Formula	Space group	Case	Theory	Remark	Result
Na2PtCuSn2	P21/m	-	r²SCAN	-	modulus of rigidity 23 GPa; Young's modulus 62 GPa
Sr2FeTiO6	I4/m	ion: H, by: interstitial, directions: 3	r2SCAN (on a learned potential's structures, which DFT didn't relax again where its forces were small, with any size correction from that potential's own relaxations)	here with no correction for the supercell's size	hydrogen interstitial migration energy for three-dimensional diffusion 0.41 eV
FeCoB	Ima2	(233) face	r²SCAN	-	specific surface energy 2.77 J/m2
YThAsO2	C2/m	-	r2SCAN+rVV10	-	volume per atom 18.4 Å³/atom
Y10Rh3Pd27	I4	-	r²SCAN	-	bulk elastic modulus 140 GPa
Mn3FeCo4	R-3m	-	r²SCAN	-	highest magnetic moment on any atom 3.05 μ_B; magnetisation μ0M 2.18 T; magnitude of the spin polarization at the Fermi level 80 %; energy gain of the FM state over the most stable alternative spin configuration 102 meV per magnetic atom
ordered CsCuMg0.5Zn0.5Te2	C222	-	HSEsol	-	net magnetic moment μ 0.00 μ_B/atom
Na2HfGeO5	Cmc21	-	r2SCAN+rVV10	-	bulk elastic modulus 104 GPa